DFT results

Formula; System; Theory; Remark; Result
amorphous In-Ga-Zn-O (In:Ga:Zn = 3:1:1); "O atom (neighbours Ga at 1.79 Å (which has 4 O), In at 2.06 Å (4 O), Zn at 2.08 Å (5 O); 3.28 Å from the defect) at an O vacancy holding one H (charge -1; as H on metal; the missing O was bonded to 3 In and 1 Ga; nearest metals Ga at 1.6 Å, In at 1.8 Å, In at 2.3 Å, In at 2.7 Å and In at 3.4 Å)"; HSE06 on r2SCAN geometries; "such values missed their lab check; a learned potential made the glass; metals trap two of the electrons, and in HSE06 such forms are almost never as stable as charge +1"; "¹⁷O quadrupolar coupling constant C_Q 5.22 MHz; EFG asymmetry parameter η 0.68"
amorphous In-Ga-Zn-O (In:Ga:Zn = 10:1:1); "O atom (bonded to 3 In and 1 Zn; 3.07 Å from the defect) at an O vacancy holding one H (charge +1; as H on metal; the missing O was bonded to 1 In, 1 Ga and 1 Zn; nearest metals Ga at 1.8 Å, Zn at 2.0 Å, In at 2.2 Å, In at 3.3 Å and In at 3.7 Å)"; LAK on r2SCAN geometries; "such values missed their lab check; a learned potential made the glass; the structure isn't a minimum in HSE06; the sign means little, as η is near 1"; ¹⁷O quadrupolar coupling constant C_Q -1.43 MHz
amorphous ternary oxide containing indium and zinc in a mole ratio of 1 to 1; "O atom (bonded to 4 In; 3.37 Å from the defect) at an O vacancy holding one H (charge +1; as H on metal; the missing O was bonded to 2 In and 2 Zn; nearest metals Zn at 1.9 Å, In at 2.1 Å, Zn at 2.6 Å, In at 3.0 Å and In at 3.6 Å)"; LAK on r2SCAN geometries; "such values missed their lab check; a learned potential made the glass"; ¹⁷O quadrupolar coupling constant C_Q -2.33 MHz
amorphous In-Zn oxide (In:Zn = 2:1); "O atom (bonded to 4 In; 3.41 Å from the defect) at an O vacancy holding two H (charge 0; as two H on metals; the missing O was bonded to 4 In; nearest metals In at 1.9 Å, In at 2.1 Å, In at 2.4 Å, In at 2.6 Å and In at 3.4 Å)"; r²SCAN; "such values missed their lab check; a learned potential made the glass"; "¹⁷O quadrupolar coupling constant C_Q -2.07 MHz; EFG asymmetry parameter η 0.71"
amorphous In-Ga-Zn-O (In:Ga:Zn = 1:2:1); "O atom (bonded to 1 In, 1 Ga and 2 Zn; 2.98 Å from the defect) at an O vacancy holding one H (charge +1; as H on metal; the missing O was bonded to 1 In, 1 Ga and 1 Zn; nearest metals Zn at 2.0 Å, Ga at 2.0 Å, In at 2.9 Å, Ga at 3.1 Å and Ga at 3.2 Å)"; LAK on r2SCAN geometries; "such values missed their lab check; a learned potential made the glass"; ¹⁷O quadrupolar coupling constant C_Q 2.81 MHz
amorphous ternary oxide containing indium and gallium in a mole ratio of 1 to 5; "O atom (bonded to 3 Ga; 3.70 Å from the defect) at interstitial H (charge +1; as a hydroxyl; nearest metals Ga at 2.3 Å, Ga at 2.5 Å, Ga at 2.6 Å, Ga at 3.0 Å and Ga at 3.2 Å)"; r²SCAN; "such values missed their lab check; a learned potential made the glass"; "¹⁷O quadrupolar coupling constant C_Q 5.76 MHz; EFG asymmetry parameter η 0.52"
amorphous Ga2O3; "O atom (bonded to 3 Ga; 2.10 Å from the defect) at an O vacancy holding two H (charge +2; as one H on metal and a hydroxyl; the missing O was bonded to 3 Ga; nearest metals Ga at 1.8 Å, Ga at 1.9 Å, Ga at 2.3 Å, Ga at 3.0 Å and Ga at 3.7 Å)"; LAK on r2SCAN geometries; "such values missed their lab check; a learned potential made the glass"; ¹⁷O quadrupolar coupling constant C_Q 5.54 MHz
amorphous In-Ga oxide (In:Ga = 3:1); "O atom (bonded to 2 In and 1 Ga; 3.51 Å from the defect) at an O vacancy with one H 3.7 Å away (charge -1; as H on metal; the missing O was bonded to 2 In and 1 Ga; the metals nearest to the vacant site are In at 2.0 Å, In at 2.0 Å, In at 3.4 Å, In at 3.4 Å and In at 3.5 Å)"; r²SCAN; "such values missed their lab check; a learned potential made the glass; metals trap two of the electrons, and in HSE06 such forms are almost never as stable as charge +1"; "¹⁷O quadrupolar coupling constant C_Q 5.04 MHz; EFG asymmetry parameter η 0.29"
amorphous In-Ga-Zn-O (In:Ga:Zn = 3:2:1); O atom (bonded to 2 Ga and 1 Zn at 1.85 to 2.00 Å), quenched structure 4, no defects; r²SCAN; "such values missed their lab check; a learned potential made the glass"; "¹⁷O quadrupolar coupling constant C_Q 5.69 MHz; EFG asymmetry parameter η 0.68"
amorphous In-Zn oxide (In:Zn = 5:1); "O atom (bonded to 3 In; 3.91 Å from the defect) (the higher in coupling of 2 such) at interstitial H (charge -1; as a hydroxyl; nearest metals In at 2.5 Å, In at 2.6 Å, In at 2.6 Å, In at 2.8 Å and In at 2.9 Å)"; LAK on r2SCAN geometries; "such values missed their lab check; a learned potential made the glass; it may ionize in a larger cell; metals trap two of the electrons, and in HSE06 such forms are almost never as stable as charge +1"; ¹⁷O quadrupolar coupling constant C_Q 5.02 MHz
amorphous In-Ga oxide (In:Ga = 1:1); "O atom (bonded to 1 In and 3 Ga; to 1 In and 2 Ga without the defect; 3.08 Å from the defect) at interstitial H (charge -1; as a hydroxyl; nearest metals Ga at 2.4 Å, In at 2.5 Å, In at 2.6 Å, Ga at 3.1 Å and In at 3.2 Å)"; LAK on r2SCAN geometries; "such values missed their lab check; a learned potential made the glass; metals trap two of the electrons, and in HSE06 such forms are almost never as stable as charge +1; includes a lasting rearrangement of the glass"; ¹⁷O quadrupolar coupling constant C_Q 1.53 MHz
amorphous In-Ga-Zn-O (In:Ga:Zn = 1:1:4); O atom (bonded to 2 In and 1 Zn at 1.86 to 2.10 Å), quenched structure 6, no defects; HSE06 on r2SCAN geometries; "such values missed their lab check; a learned potential made the glass"; ¹⁷O quadrupolar coupling constant C_Q 5.51 MHz
amorphous ternary oxide containing gallium and zinc in a mole ratio of 2 to 1; O atom (bonded to 2 Ga and 1 Zn at 1.81 to 2.00 Å), quenched structure 6, no defects; HSE06 on r2SCAN geometries; "such values missed their lab check; a learned potential made the glass"; ¹⁷O quadrupolar coupling constant C_Q 4.93 MHz
amorphous ternary oxide containing gallium and zinc in a mole ratio of 1 to 5; "O atom (of a hydroxyl; neighbours Zn at 2.06 Å (which has 4 O), Zn at 2.14 Å (5 O), Ga at 2.15 Å (5 O); H at 0.970 Å; 0.97 Å from the defect) at interstitial H (charge +1; as a hydroxyl; nearest metals Zn at 2.5 Å, Zn at 2.5 Å, Ga at 2.7 Å, Zn at 2.9 Å and Zn at 3.3 Å)"; HSE06 on r2SCAN geometries; "such values missed their lab check; a learned potential made the glass"; "¹⁷O quadrupolar coupling constant C_Q -6.58 MHz; EFG asymmetry parameter η 0.36"
amorphous ternary oxide containing gallium and zinc in a mole ratio of 5 to 1; "O atom (bonded to 3 Ga; 2.84 Å from the defect) at two interstitial H from a split H2 (charge 0; as one H on metal and a hydroxyl; the metals nearest to either H are Ga at 1.6 Å, Ga at 2.4 Å, Ga at 2.5 Å, Zn at 2.8 Å and Ga at 3.0 Å)"; r²SCAN; "such values missed their lab check; a learned potential made the glass"; "¹⁷O quadrupolar coupling constant C_Q 3.13 MHz; EFG asymmetry parameter η 0.23"
amorphous In-Ga oxide (In:Ga = 1:2); O atom (bonded to 2 In and 2 Ga at 1.88 to 2.61 Å), defect-free, quenched sample 7; HSE06 on r2SCAN geometries; "such values missed their lab check; a learned potential made the glass"; ¹⁷O quadrupolar coupling constant C_Q 4.01 MHz